## amorphous SiO2 with 4.1×10¹⁴ OH/cm², reaction [C6H4N3]* + RuO4 → [C6H4N3]O2RuO2* at a full inhibitor layer of benzotriazole (bound by benzotriazole + OH* → C6H4N3* + H2O; 2.1 per nm²), 1.45 nm² cell, gas at 10 Pa
transition-state theory on rev-vdW-DF2//r²SCAN+rVV10 results
remark: not checked against measurements; one patch of a glass that a learned potential made; the slab has a lower form; with estimated vibrations
Arrhenius activation energy for reaction from the adsorbed state (250 °C): 0.62 eV
decadic logarithm of the rate coefficient in s⁻¹ for reaction out of the adsorbed state at 250 °C: 6.1
base-10 logarithm of the reverse rate coefficient in s⁻¹ at 250 °C: 4.8
log10 of the one-way (forward) rate per site in s⁻¹ at 250 °C, with no reverse reaction: -1.3

## amorphous Si3N4 surface with 4.3 NH2 nm⁻² and 4.3 NH nm⁻², reaction [C5H7O2]* + Hf(MeCp)2Me2 → Me* + [C5H7O2]Hf(MeCp)2Me (Hf(MeCp)2Me2 = dimethylbis(methylcyclopentadienyl)hafnium) at a full inhibitor layer of acetylacetone (enol) (bound by Hacac + NH2* → C5H7O2* + NH3; 3.4 per nm²), 1.16 nm² cell, gas at 10 Pa
transition-state theory on ωB97M-V//r²SCAN+rVV10 results
remark: not checked against measurements; from a constrained structure, not a true saddle; its edge-sharing tetrahedra may be unusually reactive; one patch of a glass that a learned potential made; the slab has a lower form; with estimated vibrations
Arrhenius activation energy for reaction from the adsorbed state (250 °C): 4.27 eV
decadic logarithm of the rate coefficient in s⁻¹ for reaction out of the adsorbed state at 250 °C: -29.8
log10 of the reactive uptake coefficient at 250 °C: -40.8

## amorphous HfO2 with 6.7×10¹⁴ OH/cm², reaction Hf(NMe2)4 → HfC8H24N4(H)* (in which the surface's O-H bond parts, with what it took from the surface in brackets; Hf(NMe2)4 = tetrakis(dimethylamido)hafnium) at a full inhibitor layer of chlorotrimethylsilane (bound by SiMe3Cl + H* → SiC3H9* + HCl; 2.5 per nm²), 1.19 nm² cell, gas at 10 Pa
transition-state theory on ωB97M-V//r²SCAN+rVV10 results
remark: not checked against measurements; one patch of a glass that a learned potential made; with estimated vibrations
Arrhenius activation energy for reaction from the adsorbed state (250 °C): 0.49 eV
decadic logarithm of the rate coefficient in s⁻¹ for reaction out of the adsorbed state at 250 °C: 6.2
log10 of the one-way (forward) rate per site in s⁻¹ at 250 °C, with no reverse reaction: -0.7

## Ru (0001), bare, reaction [C2H3O2]* + Ru(PhEt)(Et-chd) → [C2H3O2]Ru(PhEt)* + Et-chd (Ru(PhEt)(Et-chd) = (1-ethyl-1,4-cyclohexadiene)(ethylbenzene)ruthenium) at a full inhibitor layer of acetic acid (bound by AcOH → C2H3O2* + ½ H2; 7.6 per nm²), 1.57 nm² cell, gas at 10 Pa
transition-state theory on r²SCAN+rVV10 results
remark: not checked against measurements; a higher saddle may lie on the way; from a constrained structure, not a true saddle; with estimated vibrations
Arrhenius activation energy for reaction from the adsorbed state (250 °C): 3.32 eV
base-10 logarithm of the Arrhenius A factor for reaction from the adsorbed precursor state in s⁻¹ at 250 °C: 15.0
decadic logarithm of the rate coefficient in s⁻¹ for reaction out of the adsorbed state at 250 °C: -16.9
log10 of the reactive uptake coefficient at 250 °C: -31.9

## amorphous Al2O3 with 7.2×10¹⁴ OH/cm², reaction O-H* + BuCCH → O-(BuCCH·H)* (BuCCH = 1-hexyne), 1.11 nm² cell, gas at 10 Pa
transition-state theory on r²SCAN+rVV10 results
remark: this method missed its lab check on sticking probabilities; includes a surface proton's move; one patch of a glass that a learned potential made; other bonds change too; the slab has a lower form
Arrhenius activation energy for reaction from the adsorbed state (250 °C): 1.31 eV
base-10 logarithm of the Arrhenius A factor for reaction from the adsorbed precursor state in s⁻¹ at 250 °C: 10.9
decadic logarithm of the rate coefficient in s⁻¹ for reaction out of the adsorbed state at 250 °C: -1.8
base-10 logarithm of the reverse rate coefficient in s⁻¹ at 250 °C: 0.8
log10 of the one-way (forward) rate per site in s⁻¹ at 250 °C, with no reverse reaction: -7.3

## W (110), bare, reaction Mo(PhEt)2 → C16H19Mo* + H* (by C-H scission; Mo(PhEt)2 = bis(ethylbenzene)molybdenum) at a full inhibitor layer of pyridine (bound by pyridine → C5H4N* + ½ H2; 4.7 per nm²), 1.48 nm² cell, gas at 10 Pa
transition-state theory on rev-vdW-DF2//r²SCAN+rVV10 results
remark: not checked against measurements; the inhibitors move aside, over an unknown barrier; with estimated vibrations
Arrhenius activation energy for reaction from the adsorbed state (250 °C): 1.76 eV
decadic logarithm of the rate coefficient in s⁻¹ for reaction out of the adsorbed state at 250 °C: -5.3
base-10 logarithm of the reverse rate coefficient in s⁻¹ at 250 °C: 8.2

## bare TiN(100), reaction Mo(PhEt)2 → C16H19Mo* + H* (by C-H scission, on the surface's metal atoms; Mo(PhEt)2 = bis(ethylbenzene)molybdenum) at a full inhibitor layer of butanethiol (bound by BuSH → C4H9S* + ½ H2; 5.6 per nm²), 1.78 nm² cell, gas at 10 Pa
transition-state theory on rev-vdW-DF2//r²SCAN+rVV10 results
remark: not checked against measurements; from a constrained structure, not a true saddle; its electronic state is in doubt; the inhibitors move aside, over an unknown barrier; the reference layer relaxed to a lower form; with estimated vibrations
Arrhenius activation energy for reaction from the adsorbed state (250 °C): 4.54 eV
decadic logarithm of the rate coefficient in s⁻¹ for reaction out of the adsorbed state at 250 °C: -30.9